Computed values

| Formula | System | Method | Remark | Result |
|---|---|---|---|---|
| plasma-free ALD of Ru on Ru(0001) with Ru(CH2=CHCH=CH2)(C6H5C2H5) dosed first and O2 second | doses: 10 Pa for 2 s then 100 Pa for 10 s, with 5 s purges, PhEt: ethylbenzene | a mean-field microkinetic model on r2SCAN+rVV10//rev-vdW-DF2 (worse than guessing on published processes) | this model missed its lab check; the precursor already loosens a ligand as it lands; the model has no sink for the precursor's carbon, so any that stays limits growth; self-limited growth, with solid RuO2 favoured | net Ru GPC at 300 °C 1.8 atoms/nm² |
| thermal ALD of RuSi on Ru/Si-terminated CsCl-type RuSi(110) from RuCp2, then SiCl4, then H2 | doses: 10 Pa for 2 s then 100 Pa for 10 s then 100 Pa for 10 s, with 5 s purges | a mean-field microkinetic model on rev-vdW-DF2 (worse than guessing on published processes) | this model missed its lab check; growth from the precursor alone may be false; the model has no sink for the precursor's carbon, so any that stays limits growth; no growth of RuSi; that may be false, as this functional puts deposition too far uphill; not yet steady | net Ru GPC at 100 °C 0.00 atoms/nm²; net Si GPC at 100 °C 0.00 atoms/nm² |